| formula | case | method | remark | result |
|---|---|---|---|---|
| [VO2(OH)2]⁻ + C3H4O4 = [VO2(C3H2O4)(H2O)]⁻ + H2O (aqueous) | ligand, in any protonation state: malonate | PBE0-D3(BJ)/SMD//B3LYP-D4 with no outer waters | not checked against measurements, and ωB97M-V/SMD's mean absolute error on binding constants is 8.1 log units | decimal logarithm of the equilibrium constant K at 25 °C 1.5 |
| [WO4]²⁻ + H4SiO4 ⇌ [WO3(H2SiO4)]²⁻ + H2O in water | ligand, in any protonation state: silicate | ωB97M-V/SMD//B3LYP-D4 with no outer waters | not checked against measurements, and ωB97M-V/SMD's mean absolute error on binding constants is 8.1 log units | decimal logarithm of the equilibrium constant K at 25 °C -3.6; Δ_rG° at 25 °C 20.6 kJ mol⁻¹ |
| reaction [Ge(H3SiO4)(OH)3] + H4SiO4 ⇌ [Ge(H3SiO4)2(OH)2] + H2O in aqueous solution | ligand, in any protonation state: silicate | ωB97M-V/SMD//B3LYP-D4 with 12 explicit outer waters | not checked against measurements, and ωB97M-V/SMD's mean absolute error on binding constants is 1.8 log units | decimal logarithm of the equilibrium constant K at 25 °C -1.4; Δ_rG° at 25 °C 7.8 kJ mol⁻¹ |
| [SiO2(OH)2]²⁻ + C6H5NO2 ⇌ [SiO2(C6H4NO2)(OH)]²⁻ + H2O in water | ligand, in any protonation state: picolinate | ωB97M-V/C-PCM//B3LYP-D4 with no outer waters | not checked against measurements, and ωB97M-V/SMD's mean absolute error on binding constants is 8.1 log units | decimal logarithm of the equilibrium constant K at 25 °C -1.2 |
| aqueous-phase substitution reaction [VO2(H2O)4]⁺ + C3H4O4 → [VO2(C3H4O4)(H2O)3]⁺ + H2O | ligand, in any protonation state: malonate | LC-ωPBE-D3(BJ)/SMD//B3LYP-D4 with no outer waters | not checked against measurements, and ωB97M-V/SMD's mean absolute error on binding constants is 8.1 log units | decimal logarithm of the equilibrium constant K at 25 °C -0.9 |
| reaction [Ti(OH)4(H2O)2] + C2H4O2 ⇌ [Ti(C2H3O2)(OH)3(H2O)] + 2 H2O in aqueous solution | ligand, in any protonation state: acetate | r²SCAN-D4/SMD//B3LYP-D4 with no outer waters | not checked against measurements, and ωB97M-V/SMD's mean absolute error on binding constants is 8.1 log units | decimal logarithm of the equilibrium constant K at 25 °C 6.0 |
| [Ge(OH)6]2- + C3H4O4 = [Ge(C3H2O4)(OH)4]2- + 2 H2O (aqueous) | ligand, in any protonation state: malonate | DLPNO-CCSD(T)/CBS//B3LYP-D4 plus ωB97M-V/SMD solvation with no outer waters | not checked against measurements, and ωB97M-V/SMD's mean absolute error on binding constants is 8.1 log units | decimal logarithm of the equilibrium constant K at 25 °C 23.6 |
| aqueous ligand substitution [ReO3Cl(H2O)2] + H⁺ + Cl⁻ → [ReO2Cl2(OH)(H2O)] + H2O | - | DLPNO-CCSD(T)/CBS//B3LYP-D4 plus ωB97M-V/SMD solvation with no outer waters and a literature proton hydration energy | not checked against measurements, and ωB97M-V/SMD's mean absolute error on binding constants is 8.1 log units | decimal logarithm of the equilibrium constant K at 25 °C -4.6 |
| reaction [ReO2F2(OH)(H2O)] + HF ⇌ [ReO2F3(H2O)] + H2O in aqueous solution | - | r²SCAN-D4/SMD//B3LYP-D4 with no outer waters | not checked against measurements, and ωB97M-V/SMD's mean absolute error on binding constants is 8.1 log units | decimal logarithm of the equilibrium constant K at 25 °C 0.8 |
| [WO3(OH)]⁻ + C6H8O7 = [WO2(C6H6O7)(OH)]⁻ + H2O (aqueous) | ligand, in any protonation state: citrate | ωB97M-V/C-PCM//B3LYP-D4 with no outer waters | not checked against measurements, and ωB97M-V/SMD's mean absolute error on binding constants is 8.1 log units | decimal logarithm of the equilibrium constant K at 25 °C 11.5 |
| the aqueous equilibrium [Sn(OH)4(H2O)2] + C2H4O2 ⇌ [Sn(C2H3O2)(OH)3(H2O)2] + H2O | ligand, in any protonation state: acetate | ωB97M-V/SMD//B3LYP-D4 with no outer waters | not checked against measurements, and ωB97M-V/SMD's mean absolute error on binding constants is 8.1 log units | decimal logarithm of the equilibrium constant K at 25 °C 1.9; Δ_rG° at 25 °C -10.6 kJ mol⁻¹ |
| aqueous equilibrium [Ti(OH)4(H2O)2] + HSO3⁻ + H⁺ ⇌ [Ti(SO3)(OH)2(H2O)2] + 2 H2O | ligand, in any protonation state: sulfite | PBE0-D3(BJ)/SMD//B3LYP-D4 with no outer waters and a literature proton hydration energy | not checked against measurements, and ωB97M-V/SMD's mean absolute error on binding constants is 8.1 log units | decimal logarithm of the equilibrium constant K at 25 °C 11.5 |
| the aqueous equilibrium [Sn(HO2)(OH)3(H2O)2] + H2O2 ⇌ [Sn(HO2)2(OH)2(H2O)2] + H2O | ligand, in any protonation state: peroxide | ωB97M-V/SMD//B3LYP-D4 with 12 explicit outer waters plus a DLPNO-CCSD(T) correction found without them | not checked against measurements, and ωB97M-V/SMD's mean absolute error on binding constants is 1.8 log units | decimal logarithm of the equilibrium constant K at 25 °C -1.9 |
| the aqueous equilibrium [Si(C2HO4)(OH)3(H2O)] + C2H2O4 ⇌ [Si(C2O4)2(H2O)2] + 2 H2O | ligand, in any protonation state: oxalate | ωB97M-V/SMD//B3LYP-D4 with 12 explicit outer waters plus a DLPNO-CCSD(T) correction found without them | not checked against measurements, and ωB97M-V/SMD's mean absolute error on binding constants is 1.8 log units | decimal logarithm of the equilibrium constant K at 25 °C 8.8 |
| aqueous equilibrium [B(OH)4]⁻ + C2H2O4 ⇌ [B(C2O4)(OH)2]⁻ + 2 H2O | ligand, in any protonation state: oxalate | PBE0-D3(BJ)/SMD//B3LYP-D4 with 12 explicit outer waters | not checked against measurements, and ωB97M-V/SMD's mean absolute error on binding constants is 1.8 log units | decimal logarithm of the equilibrium constant K at 25 °C 8.0 |
| aqueous-phase addition reaction [MoO2(PO4)(OH)(H2O)]²⁻ + H3PO4 → [MoO2(HPO4)(H2PO4)(OH)(H2O)]²⁻ | ligand, in any protonation state: phosphate | r²SCAN-D4/SMD//B3LYP-D4 with 12 explicit outer waters | not checked against measurements, and ωB97M-V/SMD's mean absolute error on binding constants is 1.8 log units | decimal logarithm of the equilibrium constant K at 25 °C 1.4 |